[rev-vdW-DF2] F replacing one Ni atom in the topmost atomic layer of the Ni-terminated (100) surface of δ-Ni2Si, unit cell with b < a < c, F leaves the site during geometry optimization (remark: this method missed its lab check on pure metals): segregation energy E_seg with respect to the same type of site at a depth of 4.4 Å (negative if this site is favoured) = -3.79 eV